Computed values

formula	symmetry	system	functional	mean density of states in a window of roughly ±0.4 eV centred on EF [states/eV per atom]
AlC2GeNb4	P-6m2, hexagonal	Bi_Ge, 11.1% Bi-doped	DFT-PBEsol	0.424
AuCu2Sn3	P-3m1, trigonal	Al_Sn (site 2 of 3), 1/18 substitution	DFT-HSE06	0.279